Formula, Space group, Theory, Atomic volume [Å³ per atom]
GeSiC, P3̄m1, r²SCAN+rVV10, 14.8